{"compound": "amorphous SiOCN (hydrogen content 11 at.%, cell composition Si40O40N18C10H14)", "system": "reaction Si-O + H2 → Si-H + H-O of one molecule with one Si-O bond, at one 1.63 Å bond picked as typical, with the attacked Si bonded to 2 O, 1 N and 1 C, and the leaving O to 2 Si at an angle of 126° to the bond", "method": "PBE0-D3(BJ) on r2SCAN+rVV10 geometries", "remark": "the same calculation in r2SCAN+rVV10 missed its lab check on reaction energies; the glass is a bond-switching model; the attacked bond doesn't fully break", "reaction energy ΔE referenced to the isolated molecule and the bare glass, negative if favorable [eV]": 1.98}
{"compound": "reaction cyclo[CH2CH2CHCHCH]* → CpH* + H* on Ni/Si-terminated NiSi(010) (axes b < a < c)", "method": "optB88-vdW//rev-vdW-DF2", "remark": "not checked against measurements", "energy change of the surface reaction, each species adsorbed on its own [eV]": -0.32}
{"compound": "the reaction CCHC* → CHC* + C* on Rh(111) precovered with 13.9 O per nm²", "system": "1.01 nm² cell", "method": "optB88-vdW//rev-vdW-DF2", "remark": "not checked against measurements; the surface itself rearranges; the layer rearranges into a higher form than its reference, and a lower one may exist; an adsorbed state may be short-lived; an adsorbed atom has sunk below the surface", "energy change of the surface reaction, each species adsorbed on its own [eV]": 0.13}
{"compound": "amorphous MgSiO3", "system": "reaction Si-O + H2O → Si-OH + H-O of one molecule with one Si-O bond, at one 1.62 Å bond picked as typical, with the attacked Si bonded to 4 O, and the leaving O to 1 Si and 2 Mg at angles of 98° and 130° to the bond", "method": "PBE0-D3(BJ) on r2SCAN+rVV10 geometries", "remark": "the same calculation in r2SCAN+rVV10 missed its lab check on reaction energies; a learned potential made the glass; other bonds change too; the search is unsure in glasses with a metal; the attacked bond doesn't fully break", "reaction energy ΔE referenced to the isolated molecule and the bare glass, negative if favorable [eV]": 0.37}
{"compound": "a-Si3N4 with 4.3 NH2/nm² and 4.3 NH/nm²", "system": "reaction N-H* + SiH3Cl → N-SiH2Cl* + H2, 1.16 nm² cell", "method": "ωB97M-V//r2SCAN+rVV10", "remark": "not checked against measurements; its edge-sharing tetrahedra may be unusually reactive; one patch of a glass that a learned potential made; other bonds change too; the slab has a lower form", "adsorbed-product state energy with respect to the isolated reactants [eV]": -1.20, "reaction energy from the separated reactants to the separated products [eV]": -1.08, "energy cost of desorbing the volatile by-product [eV]": 0.11}
{"compound": "the reaction SiHCl2* → SiCl2* + H* on Ir(111)", "method": "r2SCAN+rVV10//rev-vdW-DF2", "remark": "not checked against measurements", "energy change of the surface reaction, each species adsorbed on its own [eV]": -1.04}
{"compound": "reaction Si(CH3)2(N(C(CH3)(NCH3))(CH3))* → Me-amd* + Si(CH3)2* on Ru(0001)", "system": "Me-amd: N,N'-dimethylacetamidinate", "method": "optB88-vdW//rev-vdW-DF2", "remark": "not checked against measurements", "energy change of the surface reaction, each species adsorbed on its own [eV]": -0.11}
{"compound": "the reaction WF6* + H* → WF5* + HF* on Si-terminated tetragonal WSi2(112)", "method": "RPBE//rev-vdW-DF2", "remark": "this method puts whole depositions too far uphill", "energy change of the surface reaction, each species adsorbed on its own [eV]": 0.95}
{"compound": "reaction Ti(CH3CH(CH3)O)3(CH3C(CH3)O)* → Ti(CH3CH(CH3)O)3* + CH3C(CH3)O* on Al-terminated Al3Ti(110)", "method": "RPBE//rev-vdW-DF2", "remark": "this method puts whole depositions too far uphill", "energy change of the surface reaction, each species adsorbed on its own [eV]": 0.08}
{"compound": "surface reaction CH3Cl_ads → CH3_ads + Cl_ads on C54-type TiSi2(131) terminated by both Si and Ti atoms (axis convention a < b < c)", "method": "RPBE//rev-vdW-DF2", "remark": "not checked against measurements", "energy change of the surface reaction, each species adsorbed on its own [eV]": -1.67}
{"compound": "the reaction SiF2* → SiF* + F* on Si-terminated Mo5Si3(110)", "method": "optB88-vdW//rev-vdW-DF2", "remark": "not checked against measurements", "energy change of the surface reaction, each species adsorbed on its own [eV]": 0.54}
{"compound": "fluorinated m-ZrO2(-111) with 18.0 F/nm²", "system": "etch step *ZrF5 + *O + HF(g) + H2O(g) → *ZrF5-F + *O-H + H2O(g) (HF splitting its H-F bond over ZrF5 and O, with H2O as the proton's relay), 1.33 nm² cell", "method": "RPBE//r2SCAN+rVV10", "remark": "not checked against measurements; other bonds change too; the product isn't quite the equation's; the surface is metastable, as it has a lower form", "reaction energy from the separated reactants to the separated products [eV]": 0.83}